Simulation summary

## W3O8I2 (C2/c)
r2SCANh results
magnetic moment: 0.00 μB/atom

## Hf2Ti3Co8Sn3 (Pm-3m)
DFT (r2SCAN) results
magnetic moment: 0.50 μB/atom

## Mn4CsAsS3 (Cmcm)
hybrid DFT (HSE06) results
magnetic moment: 0.00 μB/atom

## CuSnO3 (P-1)
r2SCAN+rVV10 results
magnetic moment: 0.00 μB/atom